Simulation summary

compound; symmetry; system; functional; remark; result
aqueous cleavage of the Si-O bond of Si(C3H7)(OH)2-OSiH3 (a cluster model of a low-k film or a silane's monolayer) by water (helped by H3PO4); -; 1 M etchant, 3 more waters treated explicitly, associative channel; PBE0-D3(BJ)/SMD//B3LYP-D4; this method missed its lab check; "effective activation Gibbs energy at 25 °C (maximum rise above the lowest preceding minimum, reactants included) 91.4 kJ/mol; common logarithm of the transition-state theory (TST) rate per bond per second in 1 molar etchant at 25 °C -3.2"
gas-phase reaction CH3CH2OH + Si(OH)(OSiH3)3 → H2O + Si(OSiH3)3(OCH2CH3); -; "second reactant: a molecular model of a lone silanol; surface modeled: silica"; PBE0-D3(BJ)//ωB97X-D3(BJ); not checked against measurements; activation enthalpy at 298 K relative to the separated reactants on the singlet surface 65.1 kJ/mol
Al3Lu; Pm-3m; jump of one host Al atom into a neighboring Al vacancy, 2.94 Å jump with fractional vector 0.5, 0, 0.5; r²SCAN; not checked against measurements; energy barrier Eb 0.92 eV
Ag; Fm-3m; Mn on Ag's site at the coherent twin boundary on (111); r²SCAN; -; "net atomic charge of Mn from Bader analysis, site nearest the fault plane 0.81 e; nearest-neighbour distance of Mn at the site closest to the fault plane 2.888 angstrom; manganese Bader net charge away from the fault (bulk-like site) 0.81 e; shortest interatomic distance to Mn at a site far from the fault 2.887 angstrom; ΔV_rel at a site remote from the fault plane -1.1 Å3"
Cu2GeS3; Imm2; r2SCAN structure, axes a < c < b; r²SCAN; "its Fermi surface is small, so slight doping could change this greatly; it has a gap, or nearly one, in some functional, so may be no metal"; specific Sharvin conductance, (111) plane 0.0145 ×10¹⁵ S/m²
Al(CH3)3F* → Al(CH3)3* + F* on the Al-terminated RuAl(100) surface; -; -; r2SCAN+rVV10//rev-vdW-DF2; the same calculation in rev-vdW-DF2 missed its lab check; energy barrier for the surface reaction from the adsorbed initial state 0.59 eV
uncovered (111) face of copper; -; "Cl atom (in C2H6ClSi; bonded to Si, and to Cu of the surface) of reacted SiMe2Cl2 (split into C2H6ClSi (on Cu) and Cl (on Cu)), coverage 1.14 × 10¹⁴ cm⁻²"; PBEsol ΔSCF on r2SCAN+rVV10 geometries; "not checked against measurements; other products may be lower"; core-level Cl 2p3/2 binding-energy shift (relative to Cl bonded to Si in gaseous SiMe2Cl2, after adding the adsorbate-free surface's work function) -2.03 eV
the gas-phase dissociative electron attachment e⁻ + EtPO3H2 → CH3CHP(O)(OH)2⁻ + H; -; parent molecule: ethylphosphonic acid; r2SCAN-D4//ωB97X-D3(BJ); not checked against measurements; 0 K thermochemical threshold energy 2.63 eV
AlN; -; N_i defect, ground-state structure at each charge state q; DD-r2SCAN; not checked against measurements; "trace of the relaxation volume tensor for q = +1, EF at the VBM 11.5 Å3; relaxation volume ΔV_rel of the +1 charge state, Fermi energy at the conduction band edge 18.5 Å3; slope of defect formation energy vs. (001) biaxial tensile strain, charge state +1, Fermi level at VBM -145 meV/%; strain derivative of the defect formation energy for uniaxial stress along [100] (tensile strain positive), charge state +1, EF at the VBM, minimum over defect orientations -75 meV/%; formation energy change per unit tensile strain under [100] uniaxial stress, highest value over orientations, q = +1, EF at the valence band maximum -5 meV/%"
AlN with 33.3% cation-site In doping in the layered-hexagonal (h-BN-type) phase, layers held planar; -; wz (0001) in-plane lattice, ε∥ = -1%, 1 SQS, Al32In16N48; DFT-LDA; the same calculation in HSE06 missed its lab check; calculated band gap Eg (counting any defect levels) 2.1 eV
neutral complex [Ti(C4H6NO4)(OH)3(H2O)] in water; -; "distorted octahedral, singlet, ligand bound by 1 amine N and 1 carboxyl O, protonated at carboxyl O; ligand, in any protonation state: L-aspartate"; B3LYP-D4/C-PCM with no outer waters; -; "r(Ti–O_carboxyl) 2.019 angstrom; bond distance between the titanium centre and the ligand's amine N atom 2.255 angstrom; shortest bond distance r(Ti–OH) 1.837 angstrom; maximum Ti–OH bond distance 1.851 angstrom; Ti–O distance to the aqua ligand 2.284 angstrom"
HfAu; P4/nmm; DFT-r2SCAN optimised crystal structure; LAK; -; "specific Sharvin conductance, (001) plane 0.363 ×10¹⁵ S/m²; specific Sharvin conductance, (100) plane 0.578 ×10¹⁵ S/m²; specific Sharvin conductance, (110) plane 0.546 ×10¹⁵ S/m²; specific Sharvin conductance, (101) plane 0.547 ×10¹⁵ S/m²; specific Sharvin conductance, (111) plane 0.524 ×10¹⁵ S/m²"